DFT results

compound & system & theory & remark & result \\
\hline
amorphous SiO2 with 4.1 OH per nm² & bis(ethylcyclopentadienyl)ruthenium adsorbed on a full inhibitor layer of (3-aminopropyl)triethoxysilane (bound by APTES + H* → SiC7H18NO2* + C2H6O; 1.4 per nm²), 1.45 nm² cell, gas at 10 Pa & transition-state theory on ωB97M-V//r2SCAN+rVV10 & not checked against measurements; one patch of a glass that a learned potential made; the slab has a lower form; with estimated vibrations & log10 of the fractional coverage of physisorbed or chemisorbed intact molecules in equilibrium with the gas at 250 °C, not counting reactions -5.7 \\
a-Al2O3 with an OH site density of 7.2 sites/nm² & C6H6 adsorbed, cell footprint 1.11 nm², gas pressure set to 10 Pa & transition-state theory on optB88-vdW//r2SCAN+rVV10 & not checked against measurements; includes a surface proton's move; one patch of a glass that a learned potential made; the slab has a lower form & log10 of the fractional coverage of physisorbed or chemisorbed intact molecules in equilibrium with the gas at 250 °C, not counting reactions -4.6 \\
clean Ru(0001) & (3-aminopropyl)triethoxysilane adsorbed, cell footprint 1.01 nm², gas pressure set to 10 Pa & transition-state theory on r2SCAN+rVV10 & crowded by its periodic images & log10 of the fractional coverage of physisorbed or chemisorbed intact molecules in equilibrium with the gas at 250 °C, not counting reactions 0.0 \\
amorphous Si3N4 with 4.3×10¹⁴ cm⁻² NH2 and 4.3×10¹⁴ cm⁻² NH & bis(ethylcyclopentadienyl)ruthenium adsorbed on a full inhibitor layer of butylamine (bound by BuNH2 → C4H11N*; 1.7 per nm²), cell footprint 1.16 nm², gas pressure set to 10 Pa & transition-state theory on HSE06-D3(BJ)//r2SCAN+rVV10 & not checked against measurements; one patch of a glass that a learned potential made; the reference layer relaxed to a lower form; the slab has a lower form; with estimated vibrations & log10 of the fractional coverage of physisorbed or chemisorbed intact molecules in equilibrium with the gas at 250 °C, not counting reactions -4.5 \\
pristine C54-TiSi2(001) & MoO2Cl2 adsorbed on a full inhibitor layer of (dimethylamino)trimethylsilane (bound by SiMe3(NMe2) → SiC3H9* + C2H6N*; 1.3 per nm²), less one molecule per cell,, cell footprint 1.57 nm², gas pressure set to 10 Pa & transition-state theory on rev-vdW-DF2//r2SCAN+rVV10 & not checked against measurements; its electronic state is in doubt; the slab has a lower form; with estimated vibrations & log10 of the fractional coverage of physisorbed or chemisorbed intact molecules in equilibrium with the gas at 400 °C, not counting reactions 0.0 \\
clean W(110) & Mo(C6H6)2 adsorbed on a full inhibitor layer of acetic acid (bound by AcOH → C2H3O2* + ½ H2; 7.4 per nm²), cell footprint 1.48 nm², gas pressure set to 10 Pa & transition-state theory on rev-vdW-DF2//r2SCAN+rVV10 & not checked against measurements; a structure isn't fully relaxed; with estimated vibrations & log10 of the fractional coverage of physisorbed or chemisorbed intact molecules in equilibrium with the gas at 250 °C, not counting reactions -9.9 \\
clean Cu(111) & tetrakis(dimethylamido)hafnium adsorbed on a full inhibitor layer of butylamine (bound by BuNH2 → C4H10N* + ½ H2; 6.1 per nm²), cell footprint 1.48 nm², gas pressure set to 10 Pa & transition-state theory on rev-vdW-DF2//r2SCAN+rVV10 & not checked against measurements; with estimated vibrations & log10 of the fractional coverage of physisorbed or chemisorbed intact molecules in equilibrium with the gas at 250 °C, not counting reactions -12.2 \\
a-HfO2 with an OH site density of 6.7 sites/nm² & MoO2Cl2 adsorbed on a full inhibitor layer of aniline (bound by aniline + OH* → C6H6N* + H2O; 4.2 per nm²), cell footprint 1.19 nm², gas pressure set to 10 Pa & transition-state theory on optB88-vdW//r2SCAN+rVV10 & not checked against measurements; one patch of a glass that a learned potential made; with estimated vibrations & log10 of the fractional coverage of physisorbed or chemisorbed intact molecules in equilibrium with the gas at 400 °C, not counting reactions -9.0 \\
bare Ge(100), with buckled dimers (p(2×2)) & SiH2Cl2 adsorbed, 1.28 nm² cell, gas at 10 Pa & transition-state theory on r2SCAN+rVV10 & - & log10 of the fractional coverage of physisorbed or chemisorbed intact molecules in equilibrium with the gas at 250 °C, not counting reactions -7.7 \\
native oxide of tungsten, modeled as amorphous WO3 with 4.1 OH per nm² & HfCl4 adsorbed on a full inhibitor layer of bis(dimethylamino)dimethylsilane (bound by SiMe2(NMe2)2 + 2 H* → SiC4H13N* + C2H7N; 2.0 per nm²), less one molecule per cell,, cell footprint 1.46 nm², gas pressure set to 10 Pa & transition-state theory on HSE06-D3(BJ)//r2SCAN+rVV10 & not checked against measurements; one patch of a glass that a learned potential made; with estimated vibrations & log10 of the fractional coverage of physisorbed or chemisorbed intact molecules in equilibrium with the gas at 250 °C, not counting reactions 0.0 \\
bare TiN(100) & methoxytrimethylsilane adsorbed, 1.16 nm² cell, gas at 10 Pa & transition-state theory on r2SCAN+rVV10 & not checked against measurements & log10 of the fractional coverage of physisorbed or chemisorbed intact molecules in equilibrium with the gas at 250 °C, not counting reactions -5.2 \\
amorphous Ta2O5 with 4.7 OH per nm² & bis(ethylbenzene)molybdenum adsorbed, 1.27 nm² cell, gas at 10 Pa & transition-state theory on rev-vdW-DF2//r2SCAN+rVV10 & not checked against measurements; crowded by its periodic images; one patch of a glass that a learned potential made; the slab has a lower form & log10 of the fractional coverage of physisorbed or chemisorbed intact molecules in equilibrium with the gas at 250 °C, not counting reactions -4.2 \\